Calculated properties

crystal; symmetry; theory; result
Mn2SnS4; Cmmm; DFT-r2SCAN; electron effective mass m* 0.47 m_e
Tb3ZnTl2; P-3m1; a learned potential, at 300 K with vibrations, on a structure that the potential relaxed and DFT didn't; finite-temperature volume V at 300 K (MLIP, vibrations included) 25.45 Å³/atom